Computed values

Compound & Space group & System & Theory & Remark & Result \\
\hline
monoclinic ZrPt2S2Se4 & Cm & freestanding sheet, 4-layer slab & r²SCAN+D3(BJ) & - & harmonic mean of the directional hole effective masses 2.171 mₑ \\
cubic BaSrCrNbO6 & F-43m & - & PBEsol & not the ground state & V/N 12.4 Å^3/atom \\
Cr4VTe8 & P-3m1 & Cd substituting for Cr (8-fold site), 1 in 8 & HISS & - & density of states N(E) averaged over approximately EF ± 0.4 eV 0.244 states/eV per atom; DOS spin polarization near EF 32.10 %; net magnetic moment of the simulation cell (spin only) 23.12 Bohr magnetons; largest single-site spin moment (m_max) 3.579 Bohr magnetons \\
cubic Mg3CdSe4 & P-43m & neutral cadmium vacancy, cell size N_atoms = 32 & r2SCAN & - & net magnetic moment of the simulation cell (spin only) 2 Bohr magnetons; largest single-site spin moment (m_max) 0.283 Bohr magnetons \\
fluorite-type NiSi2 & - & - & optPBE-vdW & - & computed bandgap 0.00 eV \\
rhombohedral Li8NbO6 & R-3 & - & PBEsol & doubtful: a missing or small moment may come from starting with too little spin, or none & density of states N(E) averaged over approximately EF ± 0.4 eV 0.408 states/eV per atom \\
Y3Sc2 & C2/c & - & HSE06 & - & density of states N(E) averaged over approximately EF ± 0.2 eV 1.402 states/eV per atom \\
Ba2LaRh & P4/nmm & (101) surface, 12.0 Å film & r2SCAN & - & average nearest-neighbor distance 3.142 Å; height difference between the highest and lowest nuclei in the film 11.16 Å; closest atom–atom distance 2.506 Å \\
monoclinic Sc2Sb2Se3Te3 & Cm & freestanding sheet, 1 layer thick & rVV10 & - & formation energy from the elements -0.65 eV per atom \\
orthorhombic CaZnSn & Pnma & (001) face, 15.9 Å thin film & PBEsol & - & surface energy σ 0.95 J m⁻² \\
tetragonal In2SSe2 & I4_1md & gallium on the indium site, 1 of 12 replaced & r2SCAN & - & lattice parameter a 7.446 Å; c 12.06 Å; doped-site bond distance d_avg, averaged over the 4 nearest neighbours 2.406 Å; relative change in volume per atom -1.746 % \\
ScHf2Rh4Zn & R-3m & Cd substituting for Zn, 1 in 4 & optPBE-vdW & - & substitutional energy 0.54 eV \\